Simulation summary

Compound & System & Method & Remark & net growth per cycle (GPC) of W at 400 °C [atoms/nm²] \\
\hline
thermal ALD of W on W(110) from WOF4, then chd & doses: 10 Pa for 2 s then 100 Pa for 10 s, with 5 s purges, chd: 1,3-cyclohexadiene & a mean-field microkinetic model on RPBE//rev-vdW-DF2 (worse than guessing on published processes) & this model missed its lab check; saturation is unsure, as dense layers rebuild the surface; etching, with solid WC favoured; that may be false, as this functional puts deposition too far uphill; etching may be this functional's error & -0.18 \\